DFT results

LiAlC [#216] by HSE06 hybrid DFT => computed least direct gap 4.41 eV
FeSeS [#198] by r2SCAN meta-GGA => formation energy -0.37 eV per atom
Sr2Zn3As2O2 [I4/mmm] by r2SCAN+rVV10 => bulk modulus 78 GPa
Ag2SiP2 [#122] by HSE06 hybrid DFT => computed band gap 0.70 eV
MnZrF6 [P63/mmc] by r2SCAN+U => computed band gap 5.10 eV
NaReSiN4 [#82] by DFT (PBE) => density 4.30 g/cm³, energy above competing phases 79 meV/atom, cohesive energy 5.34 eV/atom
AcCoO3 [#221] by r2SCAN+U => shear modulus 98.4 GPa, Young's modulus 249 GPa
half-Heusler MnPdSb, transition: Curie by DFT (PBE) => energy of disordered spins above the order 142 meV per spin, share of their size that disordered spins keep 101 %, change of pressure as the spins disorder 0.7 GPa
Heusler Ru2TiAl [#225] by r2SCAN meta-GGA => density 8.30 g/cm³, energy above competing phases -3 meV/atom, cohesive energy 6.05 eV/atom, states at Fermi level 0.88 per eV per atom
CaTaF7 [#59] by HSE06 hybrid DFT => computed least direct gap 7.76 eV, density 4.23 g/cm³, energy above competing phases -66 meV/atom
C14 VBe2 by BEEF-vdW => volume 9.7 Å³ per atom
B20 OsSi by HSE06 hybrid DFT => computed band gap 1.13 eV [observed: band gap = 0.34 eV (cubic)]
marcasite-type FeSe2 [#58] by r2SCAN meta-GGA => shear modulus 102 GPa, Young's modulus 240 GPa
Cs3Tl2Cl5 [#2] by HSE06 hybrid DFT => computed least direct gap 5.12 eV
Li3ZnAlS4 [#4] by DD-r2SCANH with spin-orbit coupling => computed band gap 5.74 eV
ordered Rb0.5Na0.5N3 [#15] by r2SCAN meta-GGA => density 2.24 g/cm³, energy above competing phases 24 meV/atom, cohesive energy 3.95 eV/atom
LaCo4Zn [P-6m2] by r2SCAN meta-GGA => density 8.16 g/cm³, energy above competing phases 132 meV/atom, cohesive energy 4.04 eV/atom, states at Fermi level 0.84 per eV per atom
La2MgAg2 [Immm] by r2SCAN meta-GGA => net magnetic moment 0.00 μB per atom
RbBeTiF7 [#143] by r2SCAN+U => volume 15.0 Å³ per atom
Na2Al2As2O7 [#164] by HSE06 hybrid DFT => computed least direct gap 5.71 eV
Li3MnH6 [#148] by r2SCAN meta-GGA => largest atomic moment 1.56 μB, magnetisation 0.00 T, lead of parallel spins over the best other order -3 meV per magnetic atom
L12 FePd3 [#221] by r2SCAN meta-GGA => shear modulus 73 GPa, Young's modulus 195 GPa
LiTiP2S6 [#5] by r2SCAN+rVV10 => volume 20.1 Å³ per atom
EuBrCl [#62] by r2SCAN+rVV10 => largest atomic moment 6.88 μB, magnetisation 1.04 T, lead of parallel spins over the best other order 1 meV per magnetic atom
LaRh3B2 [#191] by anisotropic Eliashberg theory in PBEsol => superconducting temperature by anisotropic Eliashberg theory 6.2 K [observed: superconducting temperature = 2.82 K (CaCu5 type)]
LiMnTiO4 [#74] by r2SCAN meta-GGA => volume 10.5 Å³ per atom
Ag2PtBr6 [R-3] by HSE06 hybrid DFT => computed band gap 2.06 eV
RbLiZn3O4 [Cm] by r2SCANh => formation energy -1.69 eV per atom
SrAg2O4 [#65] by HSE06 hybrid DFT => computed band gap 2.13 eV
CdNi2F9 [#143] by r2SCAN+U => formation energy -1.84 eV per atom
B1 LaSe by r2SCAN meta-GGA => formation energy -2.26 eV per atom [observed: formation enthalpy = -398.5 kJ/mol (298.15 K, derived from measured atomisation enthalpy, Knudsen effusion mass spectrometry)]
Mn3GaO6 [#206] by r2SCAN+U => computed band gap 1.28 eV